- ZrTa3NbN6 (P6322), (20-23) surface: DFT-r2SCAN E_surf 2.41 J/m2
- cubic CsRu(CN)3 (I-43m): r²SCAN+rVV10 formation energy per atom -0.28 eV atom⁻¹
- tetragonal YTc2Ge2 (I4/mmm): DFT-r2SCAN magnetic moment per atom 0.51 μB/atom
- Co5Ga8 (I41/a): DFT-r2SCAN ρ_calc 8.13 g/cc, cohesive energy 3.65 eV atom⁻¹, density of states at the Fermi level 0.262 per eV per atom
- Na4NiPtO4 (Pmmm), temperature: 300: Boltzmann equation in PET-MAD, on a structure that the potential relaxed and DFT didn't mean phonon thermal conductivity κph at 300 K from the Peierls-Boltzmann equation with a learned interatomic potential 13.01 W/m·K, κL along the highest-κL direction (BTE, MLIP, 300 K) 28.61 W/m·K, Boltzmann-transport lattice thermal conductivity κl along the poorest-conducting direction at 300 K from a machine-learned force field 2.79 W/m·K, highest-to-lowest directional ratio of lattice thermal conductivity κl at 300 K obtained by solving the BTE with a machine learning potential (MLP) 10.24, isotropic average of κl at 300 K in the absence of isotopic disorder (MLFF-based Boltzmann transport calculation) 13.12 W/m·K, mean frequency-normalised phonon linewidth at 300 K from MLIP-based Boltzmann transport 1.80 %
- GaS (Pnnm): DFT-r2SCAN ρ_calc 3.73 g/cc, ΔE vs. competing phases 54 meV atom⁻¹, cohesive energy 3.62 eV atom⁻¹; vs observed: GaS (hexagonal, P63/mmc): density 3.75 g/cm³
- tetragonal Li2Au2SnSb (P-4m2): DFT-PBEsol formation energy per atom -0.44 eV atom⁻¹
- Y4BiPdSe3 (R3m): r²SCAN+rVV10 modulus of rigidity 33 GPa, Young's modulus E 87 GPa
- WSeS (P-6m2), carriers: holes: PBEsol, with HSE06's band energies percentage of hole resistivity due to acoustic phonon scattering (rounded to the nearest 5%) 70 %, m*_DOS,h (HSE06 bands) 0.62 m_0
- CdZn3Se4 (Pmn21): r²SCAN+rVV10 formation energy per atom -0.80 eV atom⁻¹
- monoclinic ordered Mg0.5Zn0.5Sb2 (210) surface (P2_1/c): r²SCAN+rVV10 E_surf 0.48 J/m2
- monoclinic La6(B3O9)(BO3)3 (Pm), temperature: 300: Boltzmann equation in r²SCAN isotropic average of the lattice thermal conductivity at 300 K at the r2SCAN level 1.87 W/m·K, minimum principal component of κph(300 K) from the BTE at the r²SCAN level 1.67 W/m·K, r2SCAN Boltzmann-transport lattice thermal conductivity anisotropy (highest/lowest direction) at 300 K 1.26, average phonon linewidth-to-frequency ratio at 300 K from the Boltzmann transport equation with r2SCAN 3.50 %, fractional contribution of intermode tunnelling to κph at T = 300 K from the phonon Boltzmann equation in r2SCAN 21.00 %
- rhombohedral Cs6MgTl6Sn6 (R-3): DFT-r2SCAN modulus of rigidity 7 GPa, Young's modulus E 18 GPa
- orthorhombic HfZrN (Cmmm): DFT-r2SCAN computed VBM–CBM gap 0.00 eV
- monoclinic Mn2Al3Ge (130) surface (C2): DFT-r2SCAN E_surf 1.06 J/m2
- trigonal YZr2N3 (P-3m1): DFT-PBEsol modulus of rigidity 153 GPa, Young's modulus E 376 GPa
- monoclinic ZnSn2TeO8 (C2/m): DFT-r2SCAN V/N 11.7 Å³/atom
- orthorhombic Zr3BeB5 (Amm2): DFT-r2SCAN electrical resistivity due to phonon scattering at 300 K in the direction of highest conductivity (r²SCAN plus any spin-orbit coupling correction) 8.41 μΩ-cm
- chalcopyrite-type BeSiP2: Boltzmann equation in r²SCAN fractional contribution of intermode tunnelling to κph at T = 300 K from the phonon Boltzmann equation in r2SCAN 0.40 %, r2SCAN Boltzmann-transport lattice thermal conductivity anisotropy (highest/lowest direction) at 300 K 1.06, minimum principal component of κph(300 K) from the BTE at the r²SCAN level 124.00 W/m·K, average phonon linewidth-to-frequency ratio at 300 K from the Boltzmann transport equation with r2SCAN 0.24 %, isotropic average of the lattice thermal conductivity at 300 K at the r2SCAN level 126.3 W/m·K
- hexagonal Cu2HfO3 (P6_3cm): r²SCAN+U magnetic moment per atom 0.00 μB/atom
- orthorhombic TaVO5 (Pmn2_1), temperature: 300: Boltzmann equation in PET-MAD, on a structure that the potential relaxed and DFT didn't coherence fraction κC/κL at 300 K (MLIP, BTE) 11.13 %, relative contribution of four-phonon processes to the scattering of heat-carrying modes at 300 K, from the Boltzmann transport equation with a machine-learned potential 9.5 %, cutoff MFP giving half of the total lattice thermal conductivity at 300 K by the BTE with a machine-learned force field 7.8 nm, κL along a at 300 K (MLIP, BTE) 5.73 W/m·K, MLIP-based phonon thermal conductivity in the b direction at 300 K from Boltzmann transport theory 5.18 W/m·K, lattice thermal conductivity along the c axis at 300 K (BTE, MLIP) 2.15 W/m·K
- tetragonal BeSi2CN2 (I-4m2): DFT-HSE06 V/N 8.9 Å³/atom
- Na3CrF6 (Ia-3): harmonic phonons (r²SCAN, with PBEsol+U's Born charges) min ω_opt(Γ) (r2SCAN, < 0 if imaginary) 97 cm-1, highest Γ-point phonon frequency without LO-TO splitting (r2SCAN) 539 cm-1, ω_min at cell-doubling q-points (r2SCAN, negative if imaginary) 62 cm-1, frequency of the leading phonon instability in r²SCAN (negative, 0 if no mode is unstable) 0 cm-1, highest frequency in the r²SCAN phonon dispersion 588 cm-1, phonon DOS centroid (r2SCAN) 274 cm-1
- cubic KMgH3 (Pm-3m): r²SCAN+rVV10 bulk modulus K 39 GPa
- orthorhombic Mg3HfNi8Ga4 (Pmmm): DFT-r2SCAN V/N 12.8 Å³/atom
- cubic GdNi2O4 (Fd-3m): DFT-r2SCAN ρ_calc 6.88 g/cc, ΔE vs. competing phases 197 meV atom⁻¹, cohesive energy 5.42 eV atom⁻¹, density of states at the Fermi level 0.56 per eV per atom
- tetragonal ordered Hg0.5Zn0.5Te (I-42d): AMSET without the carriers' screening of phonons (r²SCAN's bands fitted to HSE06's, with spin-orbit coupling) μh (AMSET, 600 K) 28 cm²/(V s), (S²σ)_max for hole doping (AMSET, T = 600 K) 12.1 μW/(cm K²), S (AMSET, p = 10¹⁹ cm⁻³, T = 600 K) 355 μV/K, maximum p-type thermoelectric figure of merit at 600 K (assumed κL) 0.50, hole mobility μh at 600 K along the second-highest-mobility axis (AMSET) 27 cm²/(V s), Fröhlich scattering rate for holes in the pristine material at 600 K 118.5 per ps
- tetragonal Y4BiTiTe4 (I4/m): DFT-r2SCAN magnetic moment per atom 0.00 μB/atom
- hexagonal WCrSi4 (11-21) surface (P6_422), ISPIN = 1: DFT-r2SCAN E_surf 2.13 J/m2
- monoclinic LaO(O2) (C2/m): r²SCAN+rVV10 lowest optic-mode frequency ω_opt,min 114 cm-1, highest zone-centre phonon wavenumber with the longitudinal-optical (LO) correction 1231 cm-1, total width Δω of the hyperbolic spectral ranges 377 cm-1, frequency of the softest polar mode 116 cm-1
- hollandite TiO2 (I4/m), temperature: 300: Boltzmann equation in r²SCAN+U directionally averaged κL at 300 K (BTE, r2SCAN+U) 6.05 W/m·K, lattice thermal conductivity along the least conductive direction at 300 K (r2SCAN+U) 4.49 W/m·K, lattice thermal conductivity anisotropy κ_max/κ_min at 300 K (r2SCAN+U) 2, mean relative phonon linewidth at 300 K (r2SCAN+U) 4.5 %, wave-like tunneling fraction of the lattice thermal conductivity at 300 K from the Boltzmann transport equation with r2SCAN+U 9.91 %; vs observed: TiO2 (phase not stated): thermal conductivity 8.4 W/(m K) (ceramic, 300 K, 2% porosity)
- hexagonal Ti2SiN (P6_3/mmc), spin-orbit: if heavy: DFT-r2SCAN r2SCAN resistivity of a square wire of width 8 nm at 300 K, including any spin-orbit correction 17.5 μΩ-cm